Relaxed structures from a DFT study of Cu on Zn's site at the threading screw (c-type) dislocation in ZnO (P63mc)

They can include metastable forms and reference structures, such as a clean host or a free molecule. Learned potentials proposed many of the starting structures, and made any amorphous part.

The defect in the dipole's cell (CuO336Zn335, charge +1), relaxed in r2SCAN:
672
Lattice="17.7143 -19.567 2.6031 20.9673 19.567 -2.603 0 0 10.4225" pbc="T T T"
O 27.642 12.131 -1.488
O 18.036 12.11 -1.388
O 16.431 14.878 -1.361
O 21.223 12.131 -1.258
O 24.437 12.135 -1.293
Zn 14.753 10.23 -1.067
O 19.596 14.965 -1.14
O 22.821 14.956 -1.092
Zn 16.397 7.473 -0.861
Zn 27.694 10.252 -0.909
Zn 26.085 7.444 -0.774
Zn 18.002 10.234 -0.789
Zn 16.368 12.979 -0.839
O 21.188 17.766 -0.811
Zn 19.614 7.435 -0.672
Zn 21.225 10.247 -0.674
Zn 24.461 10.251 -0.714
Zn 26.081 13.049 -0.702
Zn 17.998 4.647 -0.589
Zn 22.853 7.445 -0.643
Zn 22.838 13.048 -0.589
Zn 19.599 13.054 -0.635
Zn 24.493 4.643 -0.536
Zn 21.241 4.65 -0.486
Zn 17.951 15.836 -0.509
Zn 21.206 15.836 -0.385
Zn 19.637 1.874 -0.246
Zn 22.881 1.869 -0.234
O 35.605 1.865 -0.217
O 5.115 4.651 -0.11
Zn 1.858 0.903 0.109
Zn 5.1 0.893 0.099
O 32.29 1.858 0.095
O 8.297 4.769 0.083
Zn 14.607 -0.889 0.177
Zn 27.664 -0.85 0.228
Zn 8.303 0.848 0.19
Zn 37.286 0.895 0.171
O 9.765 2.12 0.171
Zn 33.963 0.883 0.334
O 34.02 4.65 0.257
O 9.99 7.452 0.413
Zn 16.352 -3.662 0.512
Zn 26.054 -3.669 0.539
Zn 6.718 3.665 0.5
O 11.646 4.639 0.598
O 11.596 10.253 0.56
O 30.973 -4.652 0.695
Zn 11.538 1.54 0.749
O 30.812 4.656 0.736
Zn 30.909 -1.512 0.791
O 13.215 7.459 0.78
Zn 27.611 -6.56 0.934
Zn 13.132 -3.583 0.854
Zn 9.824 3.917 0.922
Zn 8.276 6.573 0.851
O 29.241 7.456 0.929
O 14.808 10.271 0.914
Zn 29.173 -3.9 0.981
Zn 32.48 3.593 0.979
O 8.271 -4.606 1.09
O 13.446 1.988 1.076
O 14.838 4.69 1.129
O 16.429 7.466 1.118
O 27.626 10.251 1.069
O 16.384 13.122 1.134
Zn 11.564 -6.488 1.242
O 32.746 -2.005 1.159
O 9.949 -1.709 1.199
O 27.622 4.631 1.183
Zn 11.537 6.517 1.212
O 26.025 7.447 1.203
O 18.015 10.287 1.188
Zn 30.861 -6.536 1.325
O 29.271 1.76 1.291
O 19.614 7.44 1.307
O 22.826 7.445 1.337
O 21.215 10.274 1.305
O 24.422 10.277 1.265
O 19.601 13.112 1.343
O 26.027 13.096 1.28
Zn 9.948 -9.31 1.387
O 5.085 -4.609 1.407
O 18.001 4.606 1.392
O 24.444 4.617 1.447
Zn 30.921 6.516 1.37
Zn 13.137 9.328 1.38
O 22.811 13.094 1.389
Zn 9.968 -3.686 1.507
O 21.222 4.616 1.495
Zn 29.3 9.327 1.545
O 17.956 15.928 1.465
Zn 8.344 -6.503 1.615
O 6.696 -1.807 1.581
O 26.058 1.812 1.633
Zn 29.316 3.741 1.62
Zn 13.15 3.822 1.648
Zn 14.756 6.579 1.648
Zn 14.731 12.127 1.554
O 21.185 15.898 1.592
O 3.473 -1.806 1.749
O 16.363 1.765 1.653
O 19.603 1.801 1.736
O 22.842 1.806 1.748
Zn 27.689 6.531 1.72
Zn 16.366 9.342 1.702
Zn 32.459 -3.842 1.764
O 35.639 -1.77 1.782
Zn 26.057 9.32 1.806
Zn 17.96 12.145 1.841
Zn 27.657 12.091 1.752
Zn 16.272 14.972 1.827
Zn 17.976 6.513 1.897
Zn 19.592 9.322 1.89
Zn 22.828 9.327 1.929
Zn 24.44 12.129 1.937
Zn 6.747 -3.738 2.005
Zn 16.341 3.717 1.986
Zn 21.215 6.522 2.005
Zn 24.453 6.525 1.955
Zn 21.196 12.129 1.971
O 17.938 -0.997 2.074
O 21.218 -0.985 2.064
O 24.483 -0.988 2.098
O 1.851 0.98 2.093
O 5.119 0.985 2.088
Zn 26.091 3.746 2.067
Zn 19.544 14.935 2.097
Zn 22.808 14.918 2.137
Zn 3.491 -3.732 2.179
O 14.571 -1.052 2.213
O 27.692 -1.01 2.213
O 8.348 1.015 2.192
O 37.259 0.986 2.154
Zn 19.59 3.729 2.169
Zn 22.839 3.732 2.188
Zn 8.25 -0.923 2.275
Zn 11.053 -0.64 2.259
Zn 30.426 0.718 2.313
Zn 27.603 0.934 2.344
Zn 14.642 0.954 2.276
O 19.571 -14.917 2.444
O 19.586 -3.755 2.354
O 22.842 -3.753 2.374
Zn 5.106 -0.956 2.444
Zn 33.916 -0.994 2.448
Zn 17.97 0.943 2.444
O 33.907 1.006 2.365
Zn 21.15 17.699 2.403
O 16.303 -14.92 2.548
O 21.209 -6.529 2.545
O 16.329 -3.755 2.491
O 26.092 -3.753 2.529
Zn 37.283 -0.951 2.528
Zn 1.86 -0.95 2.503
Zn 21.216 0.946 2.477
Zn 24.454 0.952 2.463
O 6.743 3.756 2.49
O 17.954 -12.134 2.633
O 21.203 -12.122 2.598
O 19.585 -9.328 2.633
O 17.968 -6.531 2.601
O 24.46 -6.534 2.645
O 24.422 -12.082 2.716
O 22.82 -9.309 2.664
O 30.834 -1.075 2.679
O 11.543 1.121 2.695
O 14.711 -12.116 2.827
O 16.349 -9.339 2.753
O 14.727 -6.569 2.811
O 13.08 -3.794 2.843
Zn 16.302 -1.808 2.842
Zn 19.579 -1.832 2.786
Zn 22.834 -1.83 2.807
Zn 3.486 1.827 2.811
O 8.345 6.566 2.828
O 26.074 -9.333 2.853
O 27.683 -6.553 2.912
O 29.28 -3.831 2.932
Zn 26.049 -1.827 2.946
Zn 6.709 1.825 2.913
Zn 35.646 1.799 2.95
O 9.947 3.848 2.874
Zn 17.96 -15.882 3.027
Zn 21.196 -15.887 2.997
O 13.102 -9.313 3.021
O 32.428 3.776 2.97
O 9.988 9.314 3.011
O 11.472 -12.107 3.141
Zn 17.98 -4.623 3.11
Zn 21.205 -4.626 3.051
Zn 24.43 -4.63 3.138
Zn 5.093 4.633 3.11
Zn 14.73 -15.897 3.214
Zn 19.589 -13.084 3.184
Zn 22.805 -13.084 3.227
Zn 19.597 -7.445 3.219
Zn 22.809 -7.431 3.247
O 11.489 -6.501 3.223
Zn 29.143 -1.905 3.227
Zn 9.815 1.918 3.219
O 11.6 6.49 3.194
Zn 16.362 -13.086 3.297
Zn 17.991 -10.276 3.299
Zn 21.201 -10.264 3.259
Zn 16.394 -7.459 3.344
O 30.921 -6.497 3.307
Zn 14.778 -4.669 3.31
Zn 24.4 -10.235 3.379
O 9.881 -9.304 3.366
Zn 26.012 -7.46 3.436
Zn 13.196 -1.931 3.402
Zn 8.249 4.679 3.388
Zn 34.128 4.669 3.424
O 30.85 6.516 3.35
O 13.206 9.286 3.36
Zn 14.768 -10.256 3.489
Zn 27.583 -4.671 3.451
O 9.76 -3.832 3.478
Zn 32.55 1.924 3.543
O 29.244 9.322 3.525
O 14.818 12.098 3.53
Zn 13.143 -13.069 3.554
Zn 27.639 -10.249 3.636
Zn 13.167 -7.442 3.645
O 8.244 -6.541 3.595
O 13.146 3.584 3.617
O 29.142 3.84 3.59
O 14.792 6.453 3.622
Zn 9.923 7.441 3.631
Zn 29.24 -7.444 3.749
O 32.431 -3.552 3.723
O 27.61 6.555 3.701
O 16.413 9.279 3.679
O 27.625 12.116 3.73
Zn 11.554 -10.251 3.802
Zn 11.542 -4.614 3.813
O 26.019 9.328 3.785
Zn 11.538 10.247 3.794
O 18.021 12.111 3.817
O 16.427 14.939 3.802
Zn 30.792 -4.65 3.94
Zn 11.476 4.634 3.852
Zn 30.915 4.641 3.94
O 18.008 6.458 3.876
O 24.429 6.475 3.937
O 19.621 9.288 3.868
O 22.827 9.304 3.908
O 24.431 12.147 3.917
Zn 9.947 -7.444 4.012
O 6.665 -3.646 3.994
O 11.344 -1.379 3.968
O 16.382 3.64 3.964
O 21.223 6.476 3.983
Zn 13.123 7.43 4.028
O 21.22 12.127 3.951
O 30.711 1.305 4.085
O 26.044 3.643 4.056
O 19.605 3.669 4.148
Zn 29.306 7.46 4.145
Zn 14.75 10.227 4.147
O 19.601 14.949 4.08
O 22.828 14.958 4.118
O 3.444 -3.671 4.158
O 22.827 3.666 4.168
Zn 9.549 -2.137 4.349
O 8.165 -0.793 4.256
O 14.628 0.837 4.277
O 27.582 0.791 4.325
Zn 12.791 1.723 4.332
Zn 14.696 4.603 4.322
Zn 16.354 7.422 4.346
Zn 27.682 10.239 4.311
Zn 16.361 13.037 4.327
Zn 8.264 -4.755 4.371
O 5.036 -0.878 4.424
O 17.954 0.885 4.421
O 24.433 0.867 4.443
Zn 28.944 2.149 4.446
Zn 26.042 7.485 4.445
Zn 17.979 10.231 4.41
O 21.21 17.76 4.385
Zn 31.892 -1.737 4.504
O 1.811 -0.892 4.482
O 33.8 -0.887 4.455
O 37.216 -0.893 4.504
O 21.21 0.886 4.456
Zn 27.624 4.767 4.458
Zn 19.589 7.433 4.534
Zn 21.211 10.243 4.536
Zn 24.441 10.268 4.499
Zn 26.075 13.06 4.51
Zn 5.087 -4.648 4.632
Zn 17.949 4.631 4.625
Zn 22.83 7.448 4.569
Zn 19.59 13.038 4.573
Zn 22.829 13.051 4.622
Zn 21.209 4.649 4.724
Zn 24.449 4.65 4.674
Zn 17.957 15.819 4.702
O 16.365 -1.875 4.831
O 19.621 -1.876 4.769
O 22.901 -1.877 4.789
Zn 16.258 1.849 4.785
O 3.501 1.872 4.793
Zn 21.211 15.834 4.818
Zn 6.659 -1.868 4.901
O 26.233 -1.862 4.927
Zn 35.522 -1.851 4.888
O 6.801 1.862 4.898
Zn 26.037 1.862 4.942
O 35.649 1.856 4.941
O 17.948 -15.814 5.008
O 21.204 -15.816 4.978
O 21.241 -4.647 5.032
Zn 3.443 -1.875 4.983
Zn 19.571 1.868 4.957
Zn 22.823 1.869 4.984
O 17.978 -4.647 5.09
O 24.518 -4.642 5.122
O 10.129 1.88 5.149
O 5.143 4.642 5.094
O 14.694 -15.827 5.194
O 19.591 -13.038 5.163
O 22.832 -13.028 5.208
O 21.219 -10.235 5.238
O 19.604 -7.442 5.199
O 22.856 -7.428 5.227
O 29.66 -1.887 5.154
O 16.339 -13.041 5.277
O 17.984 -10.258 5.277
O 16.384 -7.482 5.322
O 14.794 -4.765 5.291
Zn 17.998 -0.894 5.295
Zn 21.25 -0.908 5.291
Zn 24.529 -0.906 5.328
Zn 1.873 0.901 5.32
Zn 5.135 0.894 5.316
Zn 17.947 -17.736 5.443
O 24.456 -10.22 5.356
O 26.104 -7.442 5.413
O 27.787 -4.638 5.423
O 13.327 -2.117 5.378
Zn 27.924 -0.901 5.419
Zn 14.792 -0.848 5.394
Zn 8.477 0.888 5.395
Zn 37.307 0.888 5.377
O 8.402 4.649 5.358
O 34.122 4.771 5.406
O 13.106 -13.004 5.53
O 14.73 -10.231 5.468
Zn 34.092 0.828 5.525
O 32.641 2.121 5.527
O 13.101 -7.446 5.628
Zn 19.613 -3.679 5.588
Zn 22.856 -3.684 5.603
O 10.004 7.441 5.611
Zn 19.585 -14.94 5.675
O 29.338 -7.463 5.728
Zn 16.375 -3.663 5.703
Zn 6.736 3.662 5.73
Zn 16.356 -14.946 5.786
Zn 21.2 -12.117 5.83
O 11.494 -10.246 5.783
Zn 18 -6.479 5.827
Zn 21.217 -6.479 5.779
O 11.444 -4.632 5.811
Zn 26.098 -3.664 5.767
O 11.633 4.636 5.825
O 11.598 10.241 5.774
Zn 17.988 -12.137 5.867
Zn 19.601 -9.3 5.865
Zn 22.811 -9.284 5.901
Zn 24.448 -6.475 5.881
O 30.99 -4.669 5.919
O 30.802 4.667 5.935
Zn 14.78 -12.11 6.048
Zn 24.397 -12.094 5.962
Zn 16.402 -9.33 5.988
O 9.875 -7.448 5.995
Zn 11.552 -1.538 5.959
Zn 8.329 6.491 6.047
O 13.203 7.433 6.004
Zn 26.04 -9.302 6.085
Zn 14.815 -6.57 6.062
Zn 27.672 -6.487 6.133
Zn 13.268 -3.914 6.13
Zn 29.336 -3.591 6.123
Zn 30.902 1.491 6.087
Zn 9.954 3.584 6.067
O 29.231 7.484 6.128
O 14.809 10.24 6.125
Zn 13.167 -9.314 6.25
O 8.251 -4.683 6.346
O 9.644 -1.983 6.292
Zn 32.61 3.927 6.265
O 14.816 4.605 6.295
O 16.413 7.429 6.323
O 27.641 10.294 6.29
O 16.445 13.009 6.309
Zn 11.563 -12.115 6.383
Zn 11.553 -6.511 6.425
O 13.14 1.71 6.404
O 29.047 1.995 6.404
O 27.613 4.699 6.434
Zn 11.522 6.488 6.449
O 26.019 7.478 6.424
O 18.028 10.232 6.388
O 19.622 7.423 6.514
O 22.832 7.442 6.549
O 21.225 10.265 6.516
O 24.427 10.289 6.478
O 26.046 13.112 6.49
Zn 9.952 -9.318 6.595
Zn 30.856 -6.522 6.562
O 5.085 -4.598 6.613
O 18.002 4.607 6.608
Zn 30.908 6.55 6.557
Zn 13.137 9.304 6.59
O 19.622 13.088 6.555
O 22.829 13.094 6.601
O 32.473 -1.748 6.652
Zn 13.119 3.687 6.713
O 21.232 4.61 6.705
O 24.451 4.612 6.654
Zn 14.751 12.098 6.745
O 18.008 15.92 6.695
Zn 32.457 -3.734 6.841
O 16.392 1.806 6.782
Zn 14.743 6.501 6.821
Zn 29.308 9.352 6.758
O 21.228 15.896 6.798
Zn 8.333 -6.573 6.863
Zn 9.94 -3.817 6.863
O 6.725 -1.761 6.874
O 35.714 -1.815 6.88
O 19.614 1.804 6.94
O 26.1 1.772 6.916
Zn 16.366 9.305 6.903
O 3.484 -1.799 6.965
O 22.86 1.8 6.966
Zn 29.299 3.854 6.962
Zn 27.684 6.595 6.965
Zn 26.07 9.356 7.024
Zn 17.977 6.514 7.106
Zn 19.611 9.299 7.102
Zn 22.842 9.323 7.14
Zn 18.011 12.071 7.056
Zn 24.464 12.141 7.149
Zn 16.441 14.78 7.089
Zn 6.747 -3.715 7.205
Zn 16.341 3.736 7.207
Zn 21.224 6.515 7.217
Zn 24.46 6.521 7.167
Zn 21.224 12.118 7.184
O 17.977 -0.987 7.284
O 21.249 -0.985 7.274
O 24.53 -0.997 7.31
O 1.871 0.983 7.303
O 5.149 0.998 7.3
Zn 26.097 3.727 7.267
Zn 19.607 14.91 7.301
Zn 22.849 14.916 7.349
O 17.943 -17.695 7.426
Zn 3.495 -3.727 7.394
O 14.747 -1.014 7.396
O 27.895 -1.044 7.429
O 37.284 0.982 7.367
O 8.515 1.053 7.431
Zn 19.597 3.729 7.375
Zn 22.849 3.728 7.404
Zn 8.448 -0.953 7.495
Zn 12.032 0.646 7.465
Zn 14.837 0.924 7.478
O 34.059 1.018 7.533
O 19.609 -3.751 7.568
O 22.866 -3.758 7.583
Zn 34.228 -0.906 7.644
Cu 31.535 -0.558 7.616
Zn 17.982 0.954 7.64
Zn 27.795 0.961 7.553
Zn 21.251 17.687 7.629
O 19.587 -14.921 7.656
O 16.351 -3.754 7.694
O 26.122 -3.753 7.745
Zn 37.321 -0.958 7.724
Zn 1.871 -0.947 7.713
Zn 5.118 -0.942 7.668
Zn 21.226 0.946 7.686
Zn 24.476 0.943 7.687
O 6.758 3.756 7.709
O 16.325 -14.921 7.767
O 17.97 -12.133 7.846
O 21.22 -12.129 7.81
O 19.597 -9.331 7.844
O 17.983 -6.531 7.808
O 21.223 -6.534 7.757
O 24.463 -12.124 7.938
O 22.839 -9.324 7.879
O 24.472 -6.531 7.859
O 11.55 -1.117 7.902
O 14.751 -12.072 8.026
O 16.369 -9.325 7.965
O 14.75 -6.558 8.039
Zn 19.613 -1.827 8.001
Zn 22.871 -1.834 8.01
Zn 3.51 1.833 8.017
O 8.359 6.57 8.022
O 26.083 -9.338 8.063
O 27.708 -6.557 8.109
O 13.145 -3.844 8.082
O 29.37 -3.769 8.119
Zn 16.386 -1.823 8.114
Zn 26.149 -1.809 8.082
O 30.867 1.054 8.072
Zn 6.785 1.809 8.063
O 10.006 3.796 8.056
Zn 17.975 -15.887 8.239
Zn 21.215 -15.888 8.206
O 13.109 -9.301 8.23
Zn 35.721 1.835 8.22
O 32.474 3.825 8.218
O 9.982 9.312 8.223
Zn 18.003 -4.626 8.311
Zn 21.228 -4.629 8.261
Zn 5.107 4.623 8.332
Zn 14.738 -15.907 8.402
Zn 19.602 -13.087 8.397
Zn 22.822 -13.093 8.442
O 11.486 -12.089 8.366
Zn 19.61 -7.448 8.429
O 11.491 -6.483 8.409
Zn 24.459 -4.624 8.355
Zn 13.278 -1.914 8.423
O 11.597 6.502 8.43
Zn 16.374 -13.084 8.503
Zn 18.002 -10.277 8.513
Zn 21.213 -10.269 8.47
Zn 22.826 -7.44 8.456
O 30.926 -6.519 8.543
Zn 8.309 4.67 8.525
O 30.843 6.505 8.539
Zn 24.422 -10.264 8.583
O 9.885 -9.276 8.577
Zn 16.417 -7.455 8.571
Zn 26.033 -7.457 8.631
Zn 14.844 -4.672 8.596
Zn 27.664 -4.658 8.582
Zn 29.258 -1.892 8.591
Zn 9.889 1.933 8.617
Zn 32.61 1.917 8.592
O 13.205 9.302 8.57
Zn 14.785 -10.224 8.706
O 13.325 3.833 8.684
Zn 34.182 4.678 8.71
O 29.247 9.309 8.736
O 14.825 12.099 8.728
Zn 13.196 -12.986 8.781
Zn 27.641 -10.267 8.844
Zn 13.169 -7.428 8.845
O 8.297 -6.447 8.838
O 32.639 -3.849 8.811
O 9.945 -3.578 8.832
O 14.842 6.542 8.802
O 29.297 3.597 8.931
O 27.659 6.471 8.939
Zn 9.919 7.44 8.852
O 16.43 9.315 8.884
Zn 11.556 -10.226 9.016
Zn 29.243 -7.457 8.968
Zn 11.544 4.614 9.023
O 26.041 9.302 9.001
Zn 11.531 10.241 9.003
Zn 11.616 -4.627 9.065
Zn 30.862 -4.648 9.122
O 18.027 6.472 9.088
O 24.448 6.469 9.145
O 19.635 9.289 9.082
O 22.837 9.301 9.119
Zn 9.968 -7.421 9.245
O 6.708 -3.638 9.184
O 31.101 -1.291 9.214
O 11.741 1.379 9.177
O 16.42 3.645 9.197
O 26.074 3.645 9.245
Zn 30.96 4.66 9.189
O 21.241 6.476 9.195
Zn 13.139 7.442 9.22
O 3.483 -3.669 9.373
O 19.638 3.67 9.355
O 22.858 3.669 9.382
Zn 29.319 7.453 9.375
Zn 8.396 -4.598 9.54
Zn 10.306 -1.721 9.549
O 8.466 -0.836 9.496
O 14.917 0.793 9.46
Zn 6.735 -7.416 9.561
O 5.139 -0.885 9.646
O 34.252 -0.795 9.609
O 27.812 0.825 9.55
O 18.044 0.875 9.62
Zn 13.535 2.137 9.555
Zn 27.737 4.628 9.632
Zn 14.821 4.754 9.576
Zn 32.922 -2.175 9.65
O 1.886 -0.89 9.693
O 37.354 -0.881 9.705
O 21.26 0.886 9.665
O 24.508 0.879 9.665
Zn 29.59 1.768 9.677
Zn 5.142 -4.629 9.845
O 19.585 -1.875 9.984
O 22.855 -1.881 9.993
Zn 6.837 -1.848 10.006
O 3.479 1.877 10
O 16.284 -1.862 10.1
O 26.116 -1.884 10.073
O 6.73 1.877 10.053
Zn 16.425 1.867 10.102
Zn 26.177 1.858 10.062
O 17.958 -15.814 10.221
O 21.214 -15.811 10.186
O 21.213 -4.649 10.242
Zn 3.526 -1.87 10.188
Zn 35.769 -1.883 10.234
O 24.473 -4.654 10.336
O 17.944 -4.642 10.295
O 14.707 -15.812 10.393
O 19.587 -13.032 10.375
O 22.829 -13.038 10.42
O 21.207 -10.238 10.449
O 19.582 -7.438 10.41
O 22.833 -7.436 10.435
O 12.953 -1.881 10.354
O 16.339 -13.029 10.484
O 17.966 -10.241 10.491
O 16.34 -7.439 10.547
Zn 17.953 -0.896 10.512
Zn 21.217 -0.906 10.502
Zn 24.465 -0.901 10.532
O 24.44 -10.237 10.56
O 26.059 -7.482 10.611
O 27.661 -4.748 10.566
O 14.684 -4.647 10.566
O 29.19 -2.089 10.599
Zn 17.971 -17.736 10.657
O 14.723 -10.223 10.684
O 13.117 -13.01 10.758
O 13.083 -7.439 10.826
Zn 19.588 -3.68 10.796
Zn 22.825 -3.684 10.815
Zn 19.595 -14.936 10.886
Zn 16.371 -14.932 10.987
Zn 21.202 -12.12 11.041
O 11.49 -10.242 10.994
O 29.318 -7.461 10.951
Zn 17.983 -6.472 11.046
Zn 21.201 -6.481 10.988
O 11.452 -4.635 11.038
Zn 17.987 -12.122 11.076
Zn 19.593 -9.297 11.076
Zn 22.804 -9.292 11.108
Zn 24.426 -6.486 11.086
Zn 24.403 -12.113 11.16
Zn 16.385 -9.297 11.2
O 9.883 -7.437 11.221
Zn 14.788 -12.096 11.273
Zn 26.02 -9.332 11.295
Zn 14.758 -6.489 11.258
Zn 13.16 -9.298 11.463
Zn 11.557 -12.113 11.584
O 17.928 -17.69 12.639
